Cd$_{3}$Se$_{2}$Te (010) surface (space group #43), film 13.2 angstroms in thickness by r²SCAN → surface energy per unit area 0.30 J m⁻²
ZrMgN$_{2}$ (101) surface (space group #141), film 16.0 angstroms in thickness by r2SCAN+SOC → surface energy per unit area 1.64 J m⁻²
monoclinic manganous carbonate (010) (space group P2/c), 14.3 Å film by MS-B86bl (remark: not the ground state; doubtful: it includes the strain energy of another functional's geometry) → surface energy per unit area 0.54 J m⁻²
CaAuInGa (space group C2/m), (100) surface, 15.6 Å film by HISS (remark: doubtful: it includes the strain energy of another functional's geometry) → surface energy per unit area 0.78 J m⁻²
Au$_{2}$Sb (0001) surface (space group #194), film 8.6 angstroms in thickness by PET-OMat-S (machine-learned potential) → surface energy per unit area 0.94 J m⁻²
HfTl$_{2}$Se$_{3}$ (010) surface (space group #11), film 7.9 angstroms in thickness by PET-MAD-S 1.6 (machine-learned potential) → surface energy per unit area 0.37 J m⁻²
AlNb$_{4}$B (101) surface (space group #124), film 5.8 angstroms in thickness by r²SCAN → surface energy per unit area 2.63 J m⁻²
SnCu$_{2}$Sr (11$\bar{2}$0) surface (space group #194), film 8.8 angstroms in thickness by PET-OMAD-S (machine-learned potential) → surface energy per unit area 0.88 J m⁻²
ordered Cd$_{0.5}$Hg$_{0.5}$Te (11$\bar{2}$0) surface (space group #156), film 11.5 angstroms in thickness by GGA-PBEsol → surface energy per unit area 0.18 J m⁻²
Zn$_{2}$HgS$_{2}$Te (100) surface (space group #44), film 4.0 angstroms in thickness by r²SCAN → surface energy per unit area 0.24 J m⁻²
Ga$_{5}$Co$_{2}$Sr (100) surface (space group #71), film 4.0 angstroms in thickness by GGA-PBEsol → surface energy per unit area 1.20 J m⁻²
Zn$_{4}$Ag (001) surface (space group #71), film 13.6 angstroms in thickness by r²SCAN → surface energy per unit area 1.20 J m⁻²
cotunnite PbCl2 (space group Pnma), (100) surface, 7.7 Å film by GGA-PBEsol → surface energy per unit area 0.17 J m⁻²
WTa$_{2}$Si$_{2}$ (101) surface (space group #127), film 12.4 angstroms in thickness by GGA-PBEsol → surface energy per unit area 2.66 J m⁻²
Zr3Nb2N5 (space group C2/m), (100) surface, 13.8 Å film by HSE (remark: doubtful: it includes the strain energy of another functional's geometry) → surface energy per unit area 2.56 J m⁻²
AlFeMnNb (110) surface (space group #216), film 10.4 angstroms in thickness by GGA-PBEsol → surface energy per unit area 2.56 J m⁻²